Computed values

compound & symmetry & case & functional & remark & calculated band gap [eV] & expt. \\
\hline
C$_4$H$_{12}$I$_4$N$_2$ & P$\bar{1}$ & P = 6 GPa & DD-r2SCANH & - & 3.01 & - \\
CoAuCuBi$_3$ & P$\bar{3}$m1 & (11$\bar{2}$0) biaxial strain, ε = -1.6% & DFT (r2SCAN) & - & 0.00 & - \\
Hg$_2$PbSiP$_4$ & I$\bar{4}$ & - & PBE0 & - & 1.15 & - \\
Ca$_2$NbN$_3$ & C2/c & (010) biaxial strain, ε = -1% & B1WC & - & 3.35 & - \\
Ag$_4$SiGeS$_6$ & Cm & P = 4 GPa & DFT (LDA) & - & 0.86 & - \\
K$_2$Mg$_2$SbBi & Pmma & - & DD-PBE0 & - & 1.36 & - \\
Cd2OSe & I-42d & - & DFT-PBEsol & - & 0.00 & - \\
TiCu$_2$Al & P6$_3$/mmc & under biaxial strain of +1.5% in the (0001) plane, other dimensions fixed & hybrid DFT (HSE06) & - & 0.00 & - \\
Fe$_3$GaAl$_2$ & P4/mmm & - & PBEsol+SOC & - & 0.00 & - \\
CoCrCl$_6$ & R$\bar{3}$ & - & HSE03 & - & 0.00 & - \\
vanadium dioxide(R) & - & sheared by +3.38% between the [110] and [001] axes & hybrid DFT (HSE06) & doubtful: the cells may be in different spin or electronic states, so their differences needn't come from the stated change & 0.72 & unstrained VO2 (monoclinic): band gap = 0.7 eV (semiconducting phase below 67 C) \\
NaNbS$_2$ & P$\bar{6}$m2 & - & B1WC & - & 1.17 & - \\